First-principles data

r2SCAN+rVV10 run on Si(100)-(2×1) with two H per dimer, one on each dimer atom, HfI4 adsorbed, 1.18 nm² supercell (remark: not checked against measurements) finished: molecular adsorption energy (negative if bound) = -0.46 eV
transition-state theory on HSE06-D3(BJ)//r2SCAN+rVV10 run on non-crystalline Al2O3 with 7.2 surface OH groups per square nanometer, MoO2Cl2 adsorbed on a full inhibitor layer of pyrrole (bound by pyrrole + OH* → C4H4N* + H2O; 2.7 per nm²), less one molecule per cell,, 1.11 nm² supercell (remark: not checked against measurements; one patch of a glass that a learned potential made; the slab has a lower form; with estimated vibrations) finished: Arrhenius activation energy of molecular desorption (400 °C) = 1.07 eV, log10 of the rate constant of molecular desorption in s⁻¹ (250 °C) = 6.9, log10 of the rate constant of molecular desorption in s⁻¹ (400 °C) = 9.3, log10 of the rate constant of molecular desorption in s⁻¹ (550 °C) = 10.7
PBEsol run on Pca2₁ Hf0.5Zr0.5O2 with 6.25% Ca on cation sites, compensated by vacancies on 3.12% of O sites, (001) thin film under 0% biaxial strain, one quasirandom Hf15Zr15Ca2O62 supercell (remark: not checked against measurements) finished: lattice constant a = 5.249 Å, lattice constant b = 5.039 Å, lattice constant c = 5.097 Å
r2SCAN + harmonic transition-state theory run on near-interface oxygen vacancy in a-SiO2/a-InGaZnO4, structural model 2, 3.2 Å into the amorphous InGaZnO4 from interface 1, total charge +2, reaction: H in the O vacancy + H on a nearby anion → the vacancy + H2 (remark: one path at one site in one model; only H's modes are counted, with one too many at the saddle; no tunnelling; not checked against measurements) finished: kinetic isotope effect on the forward rate, hydrogen over deuterium (at 125 °C) = 1.8, kinetic isotope effect on the forward rate, hydrogen over deuterium (at 400 °C) = 1.2
r2SCAN+rVV10 run on amorphous Si3N4 with 4.3 NH2 and 4.3 NH per nm², etch step (*N)2(*NH)SiF + HF(g) → (*N)2SiF2 + *NH2 (HF breaking the Si-N back bond (to *NH)), at the Si that starts bonded to F at 1.61, N at 1.70, N at 1.78 and N at 1.82 Å, whose 1.70 Å bond breaks, 1.16 nm² cell (remark: not checked against measurements; one patch of a glass that a learned potential made; one site of one small amorphous model; other bonds change too; the surface is metastable, as it has a lower form) finished: reaction energy (from the separated reactants to the product, at the best site found) = 1.04 eV
BEEF-vdW on rescaled rev-vdW-DF2 geometries run on single C-for-Ti substitution 2.8 Å deep in the Si/Ti-terminated C54-TiSi2(131) slab, axis convention a < b < c, C relaxes away from the substitutional site (remark: the same calculation in rev-vdW-DF2 missed its lab check on pure metals; metastable, as a structure with a displaced host atom lies over 1 eV lower) finished: substitution energy (C taken from gaseous CH4 minus 2 H2, Ti returned to solid Ti) = 6.17 eV, segregation energy (from the like site 4.6 Å deep, negative if this site is favored) = -0.21 eV
rev-vdW-DF2 on r2SCAN+rVV10 geometries run on amorphous SiC:H with a hydrogen content of 42 at.% (simulation cell Si40C44H60), reaction Si-H + NH3 → Si-NH2 + H2 of one molecule with one Si-H bond, one 1.5 Å bond chosen for a low-energy final state, first coordination shell 1 H + 3 C around the attacked Si and 1 Si around the leaving H (remark: barely checked against measurements; the glass is a bond-switching model; other bonds change too; probably about 0.2 eV too low, to judge by coupled cluster on molecules; includes the molecule's move from another atom, where it may react more easily) finished: activation barrier (from the molecule's lowest state beside the bond) = 1.14 eV
r2SCAN ΔSCF on r2SCAN+rVV10 geometries run on low-cristobalite SiO2 (101) facet terminated by single silanols at 4.9/nm², C atom (in C2H6In; bonded to 3 H and In; one of 2 alike) of the adsorbed product of the step O-H* + InMe3 → O-InMe2* + CH4, surface coverage 0.61 nm⁻² (remark: its lab check passed, but had no case like this; the product may have lower forms) finished: core-level C 1s binding energy (from the vacuum level of the adsorbate-free surface, calibrated to one measured line) = 289.33 eV
r2SCAN+rVV10 run on P42/nmc tetragonal Hf0.5Zr0.5O2, Al on 6.25% of cation sites, compensating O vacancies on 1.56% of O sites, zero stress, one Hf15Zr15Al2O63 special quasirandom structure (SQS) (remark: this method missed its lab check; the tetragonal cell is distorted, and is tetragonal only on average; the cell is held, and may deform if free; linear only in small fields; functionals disagree widely) finished: mean static permittivity (at fixed strain) = 46.6, lowest principal static permittivity (at fixed strain) = 18.7, middle principal static permittivity (at fixed strain) = 50.1, highest principal static permittivity (at fixed strain) = 70.9
RPBE on r2SCAN geometries run on V in Im-3m, coherent twin boundary on (112), after sliding sideways from the ideal structure, under 3% tensile strain along the plane's normal, counting the work against that constant stress (remark: not checked against measurements) finished: fault energy = 209 mJ/m²
PBE0-D3(BJ)//ωB97X-D3(BJ) run on gas-phase oxygen transfer Ru(chd)(CO)2 + N2O → RuO(chd)(CO)2 + N2, chd: 1,3-cyclohexadiene (remark: the same calculation in ωB97M-V missed its lab check on transition metals' reaction enthalpies; a species has a lower, rearranged form) finished: reaction enthalpy at 298 K = -90.2 kJ/mol
r2SCAN+rVV10 run on Pca2₁ Hf0.25Zr0.75O2 with 12.5% Gd on cation sites, compensated by vacancies on 3.12% of O sites, cell and ions relaxed to zero stress, single Zr21Hf7Gd4O62 SQS cell, single-domain state, 1 along the long axis, 3 along P measured from the fluorite phase (remark: the polar phase is strongly distorted; a more distorted form of the stress-free polar phase is lower; linear only in small strains) finished: clamped-ion elastic constant C33 = 428 GPa